First-principles data

H_i in wurtzite ZnO (P63mc) (q = +1, without phonon-carrier scattering, orientational average) was studied in PBEsol (partly with r2SCAN force constants) + T-matrix and Boltzmann transport (remark: the same calculation in r2SCAN missed its lab check on dopants that give free carriers; the defect's scattering is probably a little low; rough, as an atom is too loosely held to be harmonic), where its lattice thermal conductivity at 300 K for a defect concentration of 1 × 10¹⁷ cm⁻³ equals 46.3 W/(m·K), its phonon thermal conductivity at 300 K and a defect density of 1 × 10¹⁸ cm⁻³ equals 45.6 W/(m·K), its lattice thermal conductivity κ_l (300 K, 1e19 defects/cm³) equals 41.0 W/(m·K), its κ_L at 300 K with 1 × 10²⁰ defects/cm³ equals 27.6 W/(m·K) and its κ_lat(300 K) at a defect concentration of 1×10²¹ cm⁻³ equals 11.7 W/(m·K).
Within HSE06 (partly with r2SCAN force constants) + T-matrix and Boltzmann transport, interstitial Mo in C (Fd-3m) (neutral, 1e20 defects/cm³) (remark: the same calculation in r2SCAN missed its lab check; from a small supercell, whose images affect the defect strongly) is found to have a lattice thermal conductivity at 300 K with a boundary scattering length of 20 nm of 57.8 W/(m·K), a lattice thermal conductivity at 300 K with a boundary scattering length of 100 nm of 139 W/(m·K) and a lattice thermal conductivity at 300 K with a boundary scattering length of 1000 nm of 237 W/(m·K).
Mn_i in 4H-SiC (4H, q = +1, without phonon-carrier scattering, isotropic average) was studied in r2SCAN + T-matrix and Boltzmann transport (remark: this method missed its lab check on dopants that give free carriers; the defect's scattering is probably a little low), where its lattice thermal conductivity at 300 K for a defect concentration of 1 × 10¹⁷ cm⁻³ equals 428 W/(m·K), its phonon thermal conductivity at 300 K and a defect density of 1 × 10¹⁸ cm⁻³ equals 422 W/(m·K), its lattice thermal conductivity κ_l (300 K, 1e19 defects/cm³) equals 372 W/(m·K), its κ_L at 300 K with 1 × 10²⁰ defects/cm³ equals 218 W/(m·K) and its κ_lat(300 K) at a defect concentration of 1×10²¹ cm⁻³ equals 86.8 W/(m·K).
Within PBEsol (partly with r2SCAN force constants) + T-matrix and Boltzmann transport, W_In in ZnInGaO4 (R3m) (ordered host, defect charge +3, defect density 1E20/cm³, carrier scattering of phonons omitted, direction-averaged) (remark: the same calculation in r2SCAN missed its lab check on dopants that give free carriers; the change in the bonds probably reaches beyond the atoms calculated; the real, disordered material conducts heat much less well) is found to have a κ_L (300 K, defect mass perturbation only) of 21.5 W/(m·K).
Within r2SCAN + T-matrix and Boltzmann transport, Ru_In in zinc-blende InP (F-43m) (q = +1, without phonon-carrier scattering) (remark: this method missed its lab check on dopants that give free carriers; the defect's scattering is probably a little low) is found to have a lattice thermal conductivity at 300 K for a defect concentration of 1 × 10¹⁷ cm⁻³ of 64.1 W/(m·K), a phonon thermal conductivity at 300 K and a defect density of 1 × 10¹⁸ cm⁻³ of 63.2 W/(m·K), a lattice thermal conductivity κ_l (300 K, 1e19 defects/cm³) of 56.4 W/(m·K), a κ_L at 300 K with 1 × 10²⁰ defects/cm³ of 34.3 W/(m·K) and a κ_lat(300 K) at a defect concentration of 1×10²¹ cm⁻³ of 16.0 W/(m·K).
C_Al in B3 AlAs (charge state -1, free-carrier scattering neglected, defect concentration 1 × 10²⁰ cm⁻³) was studied in HSE06 (partly with r2SCAN force constants) + T-matrix and Boltzmann transport (remark: the same calculation in r2SCAN missed its lab check on dopants that give free carriers; the defect's scattering is probably a little low; from a small supercell, whose images affect the defect strongly; the force constants are rough), where its lattice thermal conductivity at 300 K with a boundary scattering length of 20 nm equals 7.52 W/(m·K), its lattice thermal conductivity at 300 K with a boundary scattering length of 100 nm equals 16.3 W/(m·K) and its lattice thermal conductivity at 300 K with a boundary scattering length of 1000 nm equals 28.6 W/(m·K).
Within r2SCAN + T-matrix and Boltzmann transport, Ag_i in c-Si (q = +1, without phonon-carrier scattering) (remark: this method missed its lab check on dopants that give free carriers) is found to have a lattice thermal conductivity at 300 K for a defect concentration of 1 × 10¹⁷ cm⁻³ of 163 W/(m·K), a phonon thermal conductivity at 300 K and a defect density of 1 × 10¹⁸ cm⁻³ of 155 W/(m·K), a lattice thermal conductivity κ_l (300 K, 1e19 defects/cm³) of 126 W/(m·K) and a κ_L at 300 K with 1 × 10²⁰ defects/cm³ of 64.0 W/(m·K).
Ge_Al in 2H-AlN (q = -1, without phonon-carrier scattering, orientational average) was studied in PBEsol (partly with r2SCAN force constants) + T-matrix and Boltzmann transport (remark: the same calculation in r2SCAN missed its lab check on dopants that give free carriers; the defect's scattering is probably a little low), where its lattice thermal conductivity at 300 K for a defect concentration of 1 × 10¹⁷ cm⁻³ equals 310 W/(m·K), its phonon thermal conductivity at 300 K and a defect density of 1 × 10¹⁸ cm⁻³ equals 294 W/(m·K), its lattice thermal conductivity κ_l (300 K, 1e19 defects/cm³) equals 225 W/(m·K), its κ_L at 300 K with 1 × 10²⁰ defects/cm³ equals 95.1 W/(m·K) and its κ_lat(300 K) at a defect concentration of 1×10²¹ cm⁻³ equals 25.8 W/(m·K).
Within HSE06 (partly with r2SCAN force constants) + T-matrix and Boltzmann transport, Ni_Mg in MgO (Fm-3m) (charge state +2, free-carrier scattering neglected, defect concentration 1 × 10²⁰ cm⁻³) (remark: the same calculation in r2SCAN missed its lab check on dopants that give free carriers; the defect's scattering is probably a little low) is found to have a lattice thermal conductivity κ_L at 300 K including only the force-constant perturbation of the defect of 46.2 W/(m·K).
Within r2SCAN + T-matrix and Boltzmann transport, B_Ga in alpha-Ga2O3 (neutral, B relaxed off-center, defect concentration 1 × 10²⁰ cm⁻³, directionally averaged) (remark: this method missed its lab check; the change in the bonds probably reaches beyond the atoms calculated) is found to have a lattice thermal conductivity at 300 K with a boundary scattering length of 20 nm of 5.24 W/(m·K), a lattice thermal conductivity at 300 K with a boundary scattering length of 100 nm of 7.81 W/(m·K) and a lattice thermal conductivity at 300 K with a boundary scattering length of 1000 nm of 11.5 W/(m·K).
Within PBEsol (partly with r2SCAN force constants) + T-matrix and Boltzmann transport, interstitial N in α-Al2O3 (R-3c) (charge -3, no free-carrier scattering, averaged over directions) (remark: the same calculation in r2SCAN missed its lab check on dopants that give free carriers; the defect's scattering is probably a little low) is found to have a lattice thermal conductivity at 300 K for a defect concentration of 1 × 10¹⁷ cm⁻³ of 36.4 W/(m·K), a phonon thermal conductivity at 300 K and a defect density of 1 × 10¹⁸ cm⁻³ of 36.3 W/(m·K), a lattice thermal conductivity κ_l (300 K, 1e19 defects/cm³) of 34.8 W/(m·K), a κ_L at 300 K with 1 × 10²⁰ defects/cm³ of 26.9 W/(m·K) and a κ_lat(300 K) at a defect concentration of 1×10²¹ cm⁻³ of 14.7 W/(m·K).
Sb on Ga's site in zinc-blende GaAs (F-43m) (neutral, 1e20 defects/cm³) was studied in HSE06 (partly with r2SCAN force constants) + T-matrix and Boltzmann transport (remark: the same calculation in r2SCAN missed its lab check; rough, as its electronic state depends on the k-points; the force constants are rough), where its lattice thermal conductivity at 300 K with a boundary scattering length of 20 nm equals 5.35 W/(m·K), its lattice thermal conductivity at 300 K with a boundary scattering length of 100 nm equals 9.25 W/(m·K) and its lattice thermal conductivity at 300 K with a boundary scattering length of 1000 nm equals 12.6 W/(m·K).
Cr_B in cubic BP (neutral charge state, spin moment 3 μ_B, defect density 1×10²⁰ cm⁻³) was studied in PBEsol (partly with r2SCAN force constants) + T-matrix and Boltzmann transport (remark: the same calculation in r2SCAN missed its lab check; leaves out scattering by the defect's spin or reorientation; rough, as its electronic state depends on the k-points; sensitive to a small gap between the defect's levels), where its lattice thermal conductivity at 300 K with a boundary scattering length of 20 nm equals 23.8 W/(m·K), its lattice thermal conductivity at 300 K with a boundary scattering length of 100 nm equals 47.2 W/(m·K) and its lattice thermal conductivity at 300 K with a boundary scattering length of 1000 nm equals 66.7 W/(m·K).
Zr on Al's site in zinc-blende AlP (F-43m) (charge +1, no free-carrier scattering, 1e20 defects/cm³) was studied in HSE06 (partly with r2SCAN force constants) + T-matrix and Boltzmann transport (remark: the same calculation in r2SCAN missed its lab check on dopants that give free carriers; the defect's scattering is probably a little low; from a small supercell, whose images affect the defect strongly), where its lattice thermal conductivity κ_L at 300 K including only the force-constant perturbation of the defect equals 58.1 W/(m·K).
Within HSE06 (partly with r2SCAN force constants) + T-matrix and Boltzmann transport, B on Hf's site in monoclinic HfO2 (P21/c) (charge -1, B relaxed off the site, like an interstitial beside a vacancy, no free-carrier scattering, 1e20 defects/cm³, averaged over directions) (remark: the same calculation in r2SCAN missed its lab check on dopants that give free carriers; the host's anharmonic force constants fit less well than usual) is found to have a κ_L (300 K, defect mass perturbation only) of 12.2 W/(m·K).
Within HSE06 (partly with r2SCAN force constants) + T-matrix and Boltzmann transport, Mo on Ga's site in zinc-blende GaP (F-43m) (charge -1, no free-carrier scattering, 1e20 defects/cm³) (remark: the same calculation in r2SCAN missed its lab check on dopants that give free carriers; the defect's scattering is probably a little low; from a small supercell, whose images affect the defect strongly) is found to have a lattice thermal conductivity at 300 K with a boundary scattering length of 20 nm of 7.67 W/(m·K), a lattice thermal conductivity at 300 K with a boundary scattering length of 100 nm of 19.6 W/(m·K) and a lattice thermal conductivity at 300 K with a boundary scattering length of 1000 nm of 48.0 W/(m·K).